{"formula": "Cu2Sn2AsBiSb2", "sg": "C2, No. 5", "xc": "DFT (PBEsol)", "energy of formation [eV/atom]": 0.10}
{"formula": "Mg3Hg3S4Se2", "sg": "P4mm, No. 99", "xc": "PET-OMat-S (machine-learned potential)", "energy of formation [eV/atom]": -0.61}
{"formula": "Hf3NbC2Si2", "sg": "P3m1, No. 156", "xc": "r2SCAN meta-GGA", "energy of formation [eV/atom]": -0.80}
{"formula": "RuPt", "sg": "R-3m, No. 166", "xc": "PET-OMat-S (machine-learned potential)", "energy of formation [eV/atom]": -0.01}
{"formula": "RbSrMgIn", "sg": "F-43m, No. 216", "xc": "r2SCAN+rVV10", "remark": "doubtful: it includes the strain energy of another functional's geometry", "energy of formation [eV/atom]": 0.03}
{"formula": "TaMoPt2", "sg": "Pmmm, No. 47", "xc": "HSE06 hybrid DFT", "remark": "doubtful: it includes the strain energy of another functional's geometry", "energy of formation [eV/atom]": -0.57}
{"formula": "TaW5", "sg": "Cmmm, No. 65", "xc": "r2SCAN meta-GGA", "energy of formation [eV/atom]": -0.07}
{"formula": "ordered In0.75Ga0.25", "sg": "Pm-3m, No. 221", "xc": "optPBE-vdW", "energy of formation [eV/atom]": 0.03}
{"formula": "Rb2KTlI4", "sg": "P2/m, No. 10", "xc": "r2SCAN meta-GGA", "energy of formation [eV/atom]": -1.60}
{"formula": "YHfP2", "sg": "R-3m, No. 166", "xc": "r2SCAN meta-GGA", "energy of formation [eV/atom]": -1.65}
{"formula": "Rb2Ca2AsSb", "sg": "P4mm, No. 99", "xc": "HSE06 hybrid DFT", "energy of formation [eV/atom]": -0.92}
{"formula": "CsAsSTe", "sg": "R3m, No. 160", "xc": "DFT (PBEsol)", "energy of formation [eV/atom]": -0.48}
{"formula": "In3PSb2", "sg": "I-4m2", "xc": "DFT (PBEsol)", "energy of formation [eV/atom]": -0.08}
{"formula": "Y2HfP3", "sg": "I4/mmm, No. 139", "xc": "MACE-MPA-0 (machine-learned potential)", "energy of formation [eV/atom]": -1.49}
{"formula": "Cs2Li2Cd2Se3S", "sg": "C2", "xc": "r2SCAN+D3(BJ)", "energy of formation [eV/atom]": -1.27}
{"formula": "LaS2", "sg": "C2/m, No. 12", "xc": "RPA@r2SCAN", "energy of formation [eV/atom]": -2.09, "observed": "LaS2 (phase not stated): formation enthalpy -156.7 kcal/mol (298 K)"}